| crystal | symmetry | system | theory | remark | result |
|---|---|---|---|---|---|
| MgTiRuIr | F-43m | - | DFT (r2SCAN) | - | density of states within about 0.2 eV of the Fermi level 0.650 states/eV per atom; mean Fermi velocity 4.732 10⁵ m/s; shear modulus (Hill average) 92.16 GPa; Young's modulus (Hill average) 239.6 GPa; elastic constant C11 323.6 GPa; elastic constant C12 137.7 GPa |
| trigonal VTi2SiC4 | No. 156 | - | hybrid DFT (HSE06) | - | density of states within about 0.2 eV of the Fermi level 0.198 states/eV per atom |
| orthorhombic Ti2ZnGe3 | No. 38 | +2% biaxial (100) strain at constant perpendicular cell length | HSE12s | - | density of states within about 0.2 eV of the Fermi level 0.388 states/eV per atom; energy relative to the unstrained cell 10.04 meV/atom; mean in-plane stress, positive in tension 4.925 GPa |
| rhombohedral BaBiO3 | R-3 | - | rMS-RPBEl | - | density of states within about 0.2 eV of the Fermi level 0.083 states/eV per atom |
| tetragonal Ta3In | No. 123 | +2.4% equibiaxial strain in (100) | DFT (r2SCAN) | - | density of states within about 0.2 eV of the Fermi level 0.551 states/eV per atom; mean Fermi velocity 3.874 10⁵ m/s; energy relative to the unstrained cell 14.71 meV/atom; mean in-plane stress, positive in tension 5.184 GPa |
| trigonal HfZrNbTe6 | No. 156 | - | vdW-DF3-opt2 | - | density of states within about 0.2 eV of the Fermi level 0.485 states/eV per atom |
| tetragonal Ta3W2Co | No. 123 | - | hybrid DFT (HSE06) | - | density of states within about 0.2 eV of the Fermi level 0.522 states/eV per atom; shear modulus (Hill average) 79.76 GPa; Young's modulus (Hill average) 216.3 GPa; elastic constant C11 388.7 GPa; elastic constant C12 217.6 GPa; elastic constant C13 152.3 GPa |
| MgCd3O4 | I4/mmm | - | PBEsol+D3(BJ) | - | density of states within about 0.2 eV of the Fermi level 0.101 states/eV per atom |
| hexagonal PtIr2Cu3 | No. 187 | with the lattice vectors of PtNi2Cu3 | DFT-PBEsol | - | density of states within about 0.2 eV of the Fermi level 0.976 states/eV per atom |
| TiTa3Si2 | Fmm2 | +0.5% biaxial strain in the (001) plane | optB88-vdW | - | density of states within about 0.2 eV of the Fermi level 0.628 states/eV per atom |
| tetragonal TaTiN | No. 129 | - | DFT-PBEsol | - | density of states within about 0.2 eV of the Fermi level 1.025 states/eV per atom |
| monoclinic HfZr2N | No. 5 | -1% [100] uniaxial strain | DFT (r2SCAN) | - | density of states within about 0.2 eV of the Fermi level 0.442 states/eV per atom; energy relative to the unstrained cell 0.980 meV/atom; uniaxial stress, positive in tension -1.758 GPa |
| CsIn2 | Imma | - | HSEsol+SOC | - | density of states within about 0.2 eV of the Fermi level 0.682 states/eV per atom |
| CoNi7 | Fm-3m | - | hybrid DFT (HSE06) | doubtful | density of states within about 0.2 eV of the Fermi level 0.491 states/eV per atom |
| Cu3Cd | Pm-3m | on the lattice of Au3Cd | N12-SX | - | density of states within about 0.2 eV of the Fermi level 0.256 states/eV per atom |
| orthorhombic Al5Sn | No. 65 | - | hybrid DFT (HSE06) | - | density of states within about 0.2 eV of the Fermi level 0.365 states/eV per atom |